GaEt3 adsorbed on bare rutile TiO2(110), coverage 0.87 per nm², reacted: split into GaC4H10 (on O) and C2H5 (on O), 1 Ga-C bond opened by HSE06-D3//r2SCAN+rVV10 (remark: not checked against measurements; electrons probably enter the slab's conduction band, so it's sensitive to the cell and method; depends on the slab's thickness; other products may be lower) → reactive adsorption energy from the gas (negative if exothermic) -1.63 eV
Hf(NEtMe)4 adsorbed on Si0.5Ge0.5(100), with OH on each dimer's Si and H on its Ge, on alternate sides of the row, coverage 0.41 per nm², reacted: HfC12H33N4 (with H from the surface, on O) by HSE06-D3//r2SCAN+rVV10 (remark: not checked against measurements; one random arrangement of the alloy; other products may be lower) → reactive adsorption energy from the gas (negative if exothermic) -2.39 eV
AsH<sub>3</sub> on bare beta-Si<sub>3</sub>N<sub>4</sub>(0001), coverage 0.67 per nm², reacted: split into AsH (on N and Si), H (on Si) and H (on N), 2 As-H bonds opened by ωB97M-V//r2SCAN+rVV10 (remark: not checked against measurements; the surface is metastable, as it has a lower form; other products may be lower) → reactive adsorption energy from the gas (negative if exothermic) -3.72 eV
iPrOH adsorbed on bare GaN(10-10), coverage 1.01 per nm², reacted: split into C3H7O (on Ga) and H (on N), 1 O-H bond opened by HSE06-D3//r2SCAN+rVV10 (remark: not checked against measurements; other products may be lower) → reactive adsorption energy from the gas (negative if exothermic) -2.60 eV
Si2Cl6 adsorbed on bare GaAs(110), coverage 0.74 per nm², reacted: split into Si2Cl5 (on As) and Cl (on Ga), 1 Si-Cl bond opened by HSE06-D3//r2SCAN+rVV10 (remark: the same calculation in r2SCAN+rVV10 missed its lab check; other products may be lower) → reactive adsorption energy from the gas (negative if exothermic) -1.89 eV
pyridine adsorbed on Ge(100)-(2×1), with one SH and one H on each dimer, and every SH on the same side of the row, coverage 0.78 per nm², reacted: C5H6N (with H from the surface, unbound) by RPBE-D3//r2SCAN+rVV10 (remark: not checked against measurements; other products may be lower) → reactive adsorption energy from the gas (negative if exothermic) -0.66 eV
F<sub>2</sub> on pristine cubic (bixbyite) In<sub>2</sub>O<sub>3</sub>(111), coverage 0.56 per nm², reacted: split into 2 × F (on In), 1 F-F bond opened by ωB97M-V//r2SCAN+rVV10 (remark: not checked against measurements; other products may be lower) → reactive adsorption energy from the gas (negative if exothermic) -4.04 eV
F<sub>2</sub> on Si(111) terminated by one Cl atom per surface Si atom, coverage 0.87 per nm², reacted: split into 2 × F (on Si), 1 F-F bond opened by rev-vdW-DF2//r2SCAN+rVV10 (remark: not checked against measurements; other products may be lower) → reactive adsorption energy from the gas (negative if exothermic) -5.89 eV
SiHCl<sub>3</sub>* on bixbyite Y<sub>2</sub>O<sub>3</sub>(111) fluorinated with 3.1 bridging F per nm², coverage 0.52 per nm², reacted: split into SiHCl2 (on O and Y) and Cl (on Y), 1 Si-Cl bond opened by HSE06-D3//r2SCAN+rVV10 (remark: not checked against measurements; other products may be lower) → reactive adsorption energy from the gas (negative if exothermic) -3.42 eV
MoF<sub>6</sub> on hydroxylated β-Ga<sub>2</sub>O<sub>3</sub>(010) (5.8 terminal and 5.8 bridging OH per nm²), coverage 0.73 per nm², reacted: split into MoOF5 (with O from the surface, on Ga) and F (on Ga), 1 Mo-F bond opened by HSE06-D3//r2SCAN+rVV10 (remark: not checked against measurements; other products may be lower) → reactive adsorption energy from the gas (negative if exothermic) -1.56 eV
SiHCl3 adsorbed on amorphous Al2O3 with 7.2 F per nm², coverage 0.90 per nm², reacted: split into SiHCl2 (on O) and Cl (on Al), 1 Si-Cl bond opened by ωB97M-V//r2SCAN+rVV10 (remark: not checked against measurements; one small patch, and a learned potential made the glass; the surface is metastable, as it has a lower form; other products may be lower) → reactive adsorption energy from the gas (negative if exothermic) -1.34 eV